Simulation summary

a learned potential, quasi-harmonic to first order, on a structure that the potential relaxed and DFT didn't run on Ti₅N₄ [#87] finished: αc (300 K, MLIP) = 2.7 10⁻⁶/K
a learned potential, quasi-harmonic to first order, on a structure that the potential relaxed and DFT didn't run on Ni₂Y₂O₇ [#227] finished: αc (300 K, MLIP) = 6.8 10⁻⁶/K